{"compound": "PdPt4Ru", "space_group": "P4/mmm", "system": "neutral antisite Pt on the Ru sublattice (Pt_Ru), 54-atom cell, chemical potentials of the pure elements", "method": "PET-OMAD-S (machine-learned potential)", "defect formation energy [eV]": 0.04}
{"compound": "FeBaO6I", "space_group": "P312", "method": "DFT (r2SCAN)", "remark": "not the ground state", "lattice parameter a [Å]": 5.238, "lattice constant c [Å]": 5.751, "volumetric mass density [g/cm^3]": 5.057, "mean nearest-neighbor separation [Å]": 1.993, "shortest interatomic distance [Å]": 1.888}
{"compound": "AlMn", "space_group": "Pm-3m", "system": "As-for-Al substitution (As_Al), 1 out of 16", "method": "PBEsol+DMFT", "largest local d moment surviving at long times in the paramagnet [μB]": 2.477, "largest instantaneous d-shell moment m_inst [μB]": 2.919}
{"compound": "Zn2TiMg", "system": "(110)-oriented film, around 9 angstroms thick, outermost magnesium swapped out for aluminum", "method": "hybrid DFT (HSE06)", "calculated energy gap [eV]": 0.00}
{"compound": "Mg4BaGe2Si", "space_group": "P4/mmm", "system": "neutral Ge self-interstitial (Ge_i), 32 atoms/cell", "method": "DFT (r2SCAN)", "maximum atomic displacement in the host lattice [Å]": 3.555}
{"compound": "LaIr2In2", "space_group": "I4/mmm", "system": "(100) surface, 8.6 Å film", "method": "HSEsol+SOC", "workfunction [eV]": 4.07}
{"compound": "AuPt", "space_group": "P4/nmm", "system": "(110) surface plane, 7.9 Å thick film", "method": "DFT (PBEsol)", "surface formation energy [J/m^2]": 1.73}
{"compound": "Bi2NdLi3", "space_group": "P-3m1", "system": "(10-10) surface plane, 8.1 Å thick film", "method": "DFT (PBEsol)", "net spin moment [μ_B/atom]": 0.54}
{"compound": "Co6Nb4Ta3", "space_group": "R-3m", "method": "DFT (r2SCAN)", "ΔH_f [eV per atom]": -0.13}
{"compound": "BiZnZr6Sb", "space_group": "P-6", "method": "DFT (r2SCAN)", "volumetric mass density [g/cm^3]": 7.787, "mean nearest-neighbor separation [Å]": 2.871, "lattice parameter a [Å]": 7.744, "lattice constant c [Å]": 3.874, "mean separation ⟨d⟩ between antimony and its 9 closest neighbors [Å]": 3.012, "mean separation ⟨d⟩ between bismuth and its 9 closest neighbors [Å]": 3.064}
{"compound": "TiPt2Al4", "space_group": "R-3m", "system": "(10-11) surface, 10.9 Å film", "method": "PET-OMat-S (machine-learned potential)", "surface formation energy [J/m^2]": 1.68}
{"compound": "TiSn2O4", "space_group": "P4_2/mbc", "system": "Hf-for-Sn substitution (Hf_Sn), 1 out of 8", "method": "MACE-MPA-0 (machine-learned potential)", "ΔE_sub [eV]": -2.75}
{"compound": "Zr3Mg2O8", "space_group": "C2/m", "method": "CAM-B3LYP", "calculated widest gap in the density of states around E_F [eV]": 8.707, "calculated HOMO-LUMO gap [eV]": 8.707}
{"compound": "MgP4", "space_group": "P-1", "system": "Te-for-P substitution (Te_P) (4-fold site), 1 out of 24", "method": "MACE-MPA-0 (machine-learned potential)", "ΔE_sub [eV]": 0.81}
{"compound": "In2Ba2O5", "space_group": "Pmm2", "system": "neutral H at an interstitial site (H_i), 36-atom cell, chemical potentials of the pure elements", "method": "DFT (r2SCAN)", "defect formation energy [eV]": -0.27}
{"compound": "Pt2Ir", "space_group": "P-3m1", "system": "Ru-for-Ir substitution (Ru_Ir), 1 out of 9", "method": "DFT (LDA)", "electronic density of states near the Fermi level (within about 0.4 eV) [states/eV per atom]": 1.390}
{"compound": "PtCuF6", "space_group": "R-3", "system": "(10-10) surface plane, 7.2 Å thick film", "method": "hybrid DFT (HSE06)", "ionization energy [eV]": 9.53}
{"compound": "Ni6Pt2CoFe3", "space_group": "Pm", "method": "MACE-MPA-0 (machine-learned potential)", "isotropic aggregate V_S [km/s]": 2.819, "elastic Debye temperature θ_D [K]": 408.7}
{"compound": "Au8Rh", "space_group": "I4/mmm", "system": "(001) surface plane, 4.1 Å thick film", "method": "DFT (r2SCAN)", "remark": "doubtful", "electronic density of states near the Fermi level (within about 0.2 eV) [states/eV per atom]": 0.628}
{"compound": "Sn4Ir3RhBa2", "space_group": "P-4m2", "system": "neutral antisite Rh on the Sn sublattice (Rh_Sn) (site 1 of 3), 30-atom cell, chemical potentials of the pure elements", "method": "r2SCAN+SOC", "remark": "doubtful: it includes the strain energy of another functional's geometry", "defect formation energy [eV]": 1.45}
{"compound": "K4AuCuAs2", "space_group": "C2/m", "system": "neutral Cu vacancy, 32-atom cell", "method": "DFT (r2SCAN)", "average displacement of first-nearest-neighbor atoms away from the defect site [Å]": 0.168, "maximum atomic displacement in the host lattice [Å]": 0.194}
{"compound": "KFr2I3", "space_group": "P-3m1", "method": "SG4", "ΔH_f [eV per atom]": -1.52}
{"compound": "YCu2O4", "space_group": "C2/c", "system": "Ni substituting for Cu, 1 in 8", "method": "hybrid DFT (HSE06)", "electronic density of states near the Fermi level (within about 0.4 eV) [states/eV per atom]": 0.000, "net magnetic moment of the simulation cell (spin only) [μB]": 3, "largest atomic spin magnetic moment [μB]": 0.711}
{"compound": "CaCdPH", "space_group": "P63mc", "system": "(11-20) surface, 4.2 Å film", "method": "HISS", "calculated smallest direct gap [eV]": 3.164}
{"compound": "NiPdLa4", "space_group": "P4/mcc", "system": "(101) surface plane, 7.1 Å thick film", "method": "HSE03", "calculated energy gap [eV]": 0.00}
{"compound": "LuLiTe2", "space_group": "P-3m1", "system": "(11-20) surface plane, 8.4 Å thick film", "method": "hybrid DFT (HSE06)", "calculated energy gap [eV]": 2.51}
{"compound": "Ba2CN2I2", "space_group": "C2/m", "system": "(010) surface, 11.9 Å film", "method": "hybrid DFT (HSE06)", "remark": "doubtful: the cells may differ in a second way, such as a distortion that only some of them made, so their differences needn't come from the stated change", "calculated smallest direct gap [eV]": 4.181}
{"compound": "YSiTe3", "space_group": "P-31m", "system": "free-standing 2D crystal, 3-layer", "method": "rVV10", "ionization energy [eV]": 5.64}
{"compound": "CuScO2", "system": "(11-20)-oriented film, around 10 angstroms thick, outermost scandium swapped out for aluminum", "method": "hybrid DFT (HSE06)", "calculated smallest direct gap [eV]": 3.620}
{"compound": "GaIn3As2Sb2", "space_group": "C2/m", "system": "(100) surface plane, 20.1 Å thick film", "method": "DFT (LDA)", "workfunction [eV]": 4.37}
{"compound": "BiSbSe3", "space_group": "Pmn2_1", "system": "neutral O at an interstitial site (O_i), 40 atoms/cell", "method": "HISS+SOC", "calculated widest gap in the density of states around E_F [eV]": 1.152, "calculated HOMO-LUMO gap [eV]": 1.152}
{"compound": "SnPd6Ba2Sb", "space_group": "C2/m", "system": "neutral Pd vacancy (V_Pd) (site 1 of 2), 30 atoms/cell", "method": "DFT (PBEsol)", "electronic density of states near the Fermi level (within about 0.4 eV) [states/eV per atom]": 0.448}